First-principles data

Formula	Space group	Case	Method	E_strain [meV per atom]	Tension-positive uniaxial stress [GPa]
cubic HgTe	F4̄3m, no. 216	-1.5% uniaxial strain along [110]	PBEsol+D3(BJ)	0.837	-0.553